Computed values

r2SCAN+D3 run on zinc-blende aluminum nitride finished: ω_max(Γ) with LO-TO splitting = 920 1/cm, Γ-point LO phonon wavenumber = 920 1/cm; vs expt.: zone-centre LO phonon 897 cm⁻¹ (zincblende)